the gas-phase ion-pair formation e⁻ + ZrCl4(thf) → ZrCl3(thf)⁺ + Cl⁻ + e⁻ (thf: tetrahydrofuran) was studied in B2GP-PLYP-D3(BJ)//ωB97X-D3(BJ) (remark: not checked against measurements), where its thermodynamic threshold energy at 0 K equals 6.96 eV.
Within LDA, wurtzite AlN with Ga on 12.5% of the cation sites and La on 12.5% of the cation sites (stress-free, one quasi-random Al36Ga6La6N48 cell) (remark: not checked against measurements) is found to have a cell length a of 3.196 Å and a unit-cell edge c of 5.123 Å.
Within HSE, Ni at the Ga position (Ni_Ga) in monoclinic gallium oxide (charge -1, spin 1, on the Ga site with 6 O at a mean 2.00 Å, about Cs symmetry, nucleus: Ga with 6 O at 1.90 to 2.12 Å, 3.02 Å from the atom with the most spin, mean of 2 alike) (remark: the isotropic part lacks core polarization) is found to have a gallium-69 hyperfine parameter along the principal axis of weakest coupling of -5.28 MHz, a middle principal value of A(⁶⁹Ga) by magnitude of -6.55 MHz and a gallium-69 hyperfine parameter along the principal axis of strongest coupling of -7.08 MHz.
the gas-phase dissociative ionization e⁻ + Ge(dmamp)2 → Ge(dmamp)⁺ + dmamp + 2 e⁻ (dmamp: 1-dimethylamino-2-methyl-2-propoxo) was studied in PBE0-D3(BJ)//ωB97X-D3(BJ) (remark: not checked against measurements), where its thermodynamic threshold energy at 0 K equals 9.04 eV.
SiHCH2CHCH2(ads) → SiCH2CHCH2(ads) + H(ads) on Ni-terminated δ-Ni2Si(100) (axes b < a < c) was studied in rev-vdW-DF2 (remark: not checked against measurements), where its ΔE_rxn (species adsorbed separately) equals -0.08 eV.
Within PBEsol + Landauer transport, RuAl (CsCl structure) Σ3 (112)[1-10] STGB containing Ta substituted for Ru (2.29 solutes per nm² of boundary) (remark: the same calculation in r2SCAN missed its lab check on pure metals' clean boundaries; the solute changed the boundary's structure; may not be converged) is found to have a change in specific resistance relative to the clean grain boundary of 0.438 fΩ m², a resistance-area product of 1.06 fΩ m², an average reflection probability R of 59.2 % and an area-normalized Landauer conductance of 0.5584 ×10¹⁵ S/m².
Al at the Zn position (Al_Zn) in IGZO [P2/m, No. 10] (Ga and Zn ordered in rows, charge +1, Cs symmetry, local vibrational mode: the highest of 2) was studied in r²SCAN (remark: its lab check passed, but had no case like this; may lie within the host's longitudinal optical band), where its ω_harm equals 731 cm⁻¹.
Within B2GP-PLYP-D3(BJ)//ωB97X-D3(BJ), the dissociative attachment process e + HfCl3I → I⁻ + HfCl3 in the gas phase (remark: not checked against measurements) is found to have a thermodynamic threshold energy at 0 K of 0.92 eV.
Within r2SCAN-D4//PBE0-D3(BJ), the gas-phase reaction WCp2H2 + NH3 → WCpH2(NH2) + CpH (remark: not checked against measurements) is found to have a reaction enthalpy change, ΔH_rxn (298 K) of 187.8 kJ mol⁻¹.
The reaction O-H* + AlMe2Cl → O-AlMeCl* + CH4 (first ligand exchange) on hydroxylated α-Al2O3(0001), with 15.3 bridging OH per nm² (1.37 nm² cell) was studied in transition-state theory on HSE06-D3(BJ)//r2SCAN+rVV10 (remark: r2SCAN+rVV10 missed its lab check on barriers), where its log10(k/s⁻¹) from the adsorbed state at 100 °C equals 4.9, its log10(k/s⁻¹) from the adsorbed state at 200 °C equals 6.5, its log10(k/s⁻¹) from the adsorbed state at 300 °C equals 7.6 and its log10(k/s⁻¹) from the adsorbed state at 400 °C equals 8.3.
Within LAK ΔSCF on r2SCAN geometries, an O atom (neighbours Ga at 1.84 Å (which has 3 O), Zn at 1.90 Å (4 O), In at 2.14 Å (5 O); 2.23 Å from the defect) at an O vacancy holding two H (charge 0; as two H on metals; the missing O was bonded to 2 In and 2 Ga; nearest metals Ga at 1.7 Å, Ga at 2.2 Å, In at 2.4 Å, In at 2.4 Å and Zn at 3.6 Å) in amorphous mixed oxide of indium, gallium and zinc in the atomic proportions 4:2:3 (remark: not checked against measurements; a learned potential made the glass) is found to have an O 1s core-level binding energy shift relative to the O average in the defect-free film of 0.06 eV.
the reaction of PtCl2(CO)2 with Si2H6 to form Pt(SiH3)Cl(CO)2 and SiH3Cl in the gas phase was studied in ωB97X-D3(BJ), where its Δ_rS(298 K, 1 bar) equals 10.3 J/(mol K) and its vibrational zero-point term in Δ_rH equals 2.1 kJ mol⁻¹.